First-principles data

beta-V2O5 (P21/m) / HSE06+D3 / magnetic moment per atom: 0.0 μ_B/atom
Ni<sub>2</sub>Gd<sub>2</sub>O<sub>5</sub> (Cc) / r2SCAN+U / magnetic moment per atom: 0.0 μ_B/atom
AlTi3N4 (Pm-3m) / DFT (r2SCAN) / magnetic moment per atom: 0.0 μ_B/atom
PdAgNaSe<sub>2</sub> (Cmc2<sub>1</sub>) / r2SCAN+rVV10 / magnetic moment per atom: 0.0 μ_B/atom
Mn<sub>3</sub>LiI<sub>8</sub> (R-3m) / r2SCAN+rVV10 / magnetic moment per atom: 1.2 μ_B/atom
Al<sub>8</sub>Si (I4/mmm) / DFT (r2SCAN) / magnetic moment per atom: 0.0 μ_B/atom
W<sub>4</sub>ZrO<sub>12</sub> (P2<sub>1</sub>/c) / r2SCAN+rVV10 / magnetic moment per atom: 0.0 μ_B/atom
half-Heusler SnPtHf / r2SCAN+rVV10 / magnetic moment per atom: 0.0 μ_B/atom
BiPdBa (P-6m2) / DFT (r2SCAN) / magnetic moment per atom: 0.0 μ_B/atom
In<sub>5</sub>Ac (P6/mmm) / DFT (r2SCAN) / magnetic moment per atom: 0.0 μ_B/atom
Mo<sub>2</sub>Tl<sub>3</sub>LiO<sub>8</sub> (P6<sub>3</sub>mc) / DFT (r2SCAN) / magnetic moment per atom: 0.0 μ_B/atom
PdTeBrCl (P-1) / rev-vdW-DF2 / magnetic moment per atom: 0.0 μ_B/atom
magnetoplumbite-type barium hexagallate / r2SCAN+rVV10 / magnetic moment per atom: 0.0 μ_B/atom
CuDyOSe (P4/nmm) / r2SCAN+rVV10 (remark: 4f moments left out) / magnetic moment per atom: 0.0 μ_B/atom
BaCd2O3 (Immm) / hybrid DFT (HSE06) / magnetic moment per atom: 0.0 μ_B/atom
Mg2Ag5Cd5 (C2/m) / DFT (r2SCAN) / magnetic moment per atom: 0.0 μ_B/atom
SnOs (P2<sub>1</sub>3) / DFT (r2SCAN) / magnetic moment per atom: 0.0 μ_B/atom
FeMnLiF<sub>6</sub> (P321) / r2SCAN+U / magnetic moment per atom: 0.0 μ_B/atom
In<sub>3</sub>Ba<sub>9</sub>O<sub>2</sub> (P-3m1) / DFT (r2SCAN) (remark: the magnetic order is undecided) / magnetic moment per atom: 0.2 μ_B/atom
In5As3S3 (Pmm2) / r2SCAN+rVV10 / magnetic moment per atom: 0.0 μ_B/atom
LaY3Sc4O12 (Pm) / DFT (r2SCAN) / magnetic moment per atom: 0.0 μ_B/atom
lithium trisilicate (Pbcm) / DFT (r2SCAN) / magnetic moment per atom: 0.0 μ_B/atom
TcSc<sub>5</sub> (C2/m) / DFT (r2SCAN) / magnetic moment per atom: 0.0 μ_B/atom
CrPtAl (P63/mmc) / DFT (r2SCAN) / magnetic moment per atom: 0.0 μ_B/atom